Computed values

DFT-r2SCAN predicts that hexagonal Sr-Mg-Al compound SrMgAl4 [P6/mmm, hexagonal] has an interband ε_2 at 3 eV of 12 and an interband ε_2 at 5 eV of 3.7.
DFT-r2SCAN gives rhombohedral Cu-Zn compound Cu3Zn2 [R-3m, rhombohedral] a reflectivity at 450 nm of 59 %, a reflectivity at 550 nm of 62 %, a reflectivity at 633 nm of 81 % and a reflectivity at 650 nm of 83 %.
DFT-r2SCAN predicts that monoclinic Pd-Ag-Au compound Pd2Ag3Au4 [C2/m, monoclinic] has a volume-normalised absorption cross-section of a small spherical particle in water over 400–700 nm of 24 μm²/μm³ and a volume-normalised absorption cross-section of a small spherical particle in water over 700–1350 nm of 4.7 μm²/μm³.
r2SCAN with spin–orbit coupling predicts that Bi2MgF12 [P-1] has an E_g (r2SCAN+SOC) of 3.21 eV.
DFT-r2SCAN predicts that rhombohedral ordered Hf0.75Ti0.25Al2 [R3m, rhombohedral] has a plasma energy of 1.92 eV, a r.m.s. Fermi speed of 3.39 ×10⁵ m/s, a resistivity–mean free path product (ρλ) of 53.7 ×10⁻¹⁶ Ω m², a ħω_p,min of 1.91 eV, a maximum plasma energy ħω_p of 1.92 eV and a ρ × λ (best axis) of 53.4 ×10⁻¹⁶ Ω m².
r2SCAN with spin–orbit coupling gives scheelite-type calcium selenate a SOC-induced valence-band spin splitting of 0.00 meV, a spin-splitting parameter α of the valence band of 0.00 eV Å, a conduction-band spin splitting Δ_c of 0.00 meV and a SOC-induced spin-splitting parameter α (conduction band) of 0.00 eV Å.
DFT-r2SCAN gives orthorhombic Y3SeS2 [Immm, orthorhombic] a number of electrons in occupied 4d states per Y atom of 2.2, a number of electrons in occupied 4p states per Se atom of 4.6, a centroid of the occupied Se 4p PDOS (E_F = 0) of -5.23 eV, a number of electrons in occupied 3p states per S atom of 4.6 and a centroid of the occupied S 3p PDOS (E_F = 0) of -5.62 eV.
DFT-r2SCAN predicts that tetragonal lanthanum copper titanium oxide (La2CuTi3O10) [I-4m2, tetragonal] has an in-plane electron effective mass m*_ab of 3.9 m_0.